Within PET-OMat-S (machine-learned potential), trigonal Mo3Cu2Al3 intermetallic [P3m1] is found to have a bulk modulus of 138 GPa.

Within PBEsol, trigonal ordered Hg0.25Mg0.75Se0.75Te0.25 [P3m1] is found to have a formation energy of -0.90 eV/atom.

Sr2AuP [R3m] (on the lattice of Ba2AuP) was studied in r2SCAN, where its calculated smallest direct gap equals 1.028 eV.

monoclinic Sr2Ba2AsSbCl2 [P2/m] was studied in MACE-MPA-0 (machine-learned potential), where its bulk modulus equals 23 GPa.